We ran PBEsol on HSE06 geometries on a substitutional tin impurity at the yttrium site in cubic Y2O3 (Ia-3, #206) (charge 0, spin 1/2, on the Y site with 6 O at a mean 2.28 Å, about S6 symmetry, nucleus: Y with 6 O at 2.25 to 2.33 Å, 4.0 Å from the atom with the most spin, mean of 6 alike) (remark: this charge is never the stable one) and found that its net spin on the atom (in its Voronoi cell) is 0.005 electrons.